First-principles data

We ran RPBE ΔSCF on r²SCAN+rVV10 geometries on a surface Ru atom (bonded to H and 9 Ru; level with the adsorbate-free surface's top heavy atom; one of 4 alike) beside reacted H2Se (split into Se (on Ru) and 2 × H (on Ru)) on clean Ru(0001) surface (coverage 0.99 per nm²) (remark: its lab check passed, but had no case like this; other products may be lower) and found that its BE(Ru 3d5/2) relative to the Fermi edge with single-line experimental calibration is 279.69 eV and its ΔBE(Ru 3d5/2) vs. the substrate peak is -0.30 eV.

We ran rev-vdW-DF2 on the reaction C2H5* → CH3* + CH2* on Co/Si-terminated CoSi(100) (remark: not checked against measurements) and found that its surface reaction energy ΔE, each adsorbate in its own cell is 0.26 eV.

We ran LAK with a full core hole on r²SCAN geometries on an O atom (neighbours Ga at 1.89 Å (which has 4 O), Zn at 2.00 Å (4 O), Zn at 2.12 Å (4 O), Zn at 2.13 Å (4 O); 2.41 Å from the defect) at an O vacancy (charge 0; the missing O was bonded to 1 In and 3 Zn; nearest metals In at 1.5 Å, Zn at 2.0 Å, Zn at 2.1 Å, Zn at 2.2 Å and Ga at 3.9 Å) in InGaZnO4 in the amorphous state (1 eV broadening, energy scale calibrated to ZnO's measured peak) (remark: not checked against measurements; a learned potential made the glass) and found that its O K-edge XAS peak cross-section (1st of 2 peaks) is 1.38 Mb and its oxygen K-edge photoabsorption cross section at peak 2 of 2 is 0.44 Mb.

We ran r²SCAN on a manganese-on-gallium substitution in gallium(III) nitride (GaN) (charge -1, 5 unpaired electrons) and found that its minimum principal value of the onsite force-constant tensor Φii of the manganese atom is 11.9 eV/Å², its on-site IFC of Mn (intermediate axis) is 11.9 eV/Å² and its on-site force constant of Mn along the stiffest direction is 12.0 eV/Å².